formula; space group; method; remark; DOS near E_F (about ±0.4 eV) [states/eV per atom]
CuIrO₃; R-3c; DFT-LDA; -; 0.747
ZrTi₂SnS₈; C2/m; GFN1-xTB (tight binding); doubtful: it relaxed to a cell whose proportions differ from the given one's by over 8%; 0.401